{"compound": "BaFe₂S₄", "space_group": "I422, #97", "method": "r2SCAN meta-GGA", "net spin moment [μB per atom]": 0.00}
{"compound": "Co₂(SO₄)₂(OH)·H₂O", "space_group": "P1, #1", "method": "r2SCAN+U", "remark": "the magnetic order is undecided", "net spin moment [μB per atom]": 0.06}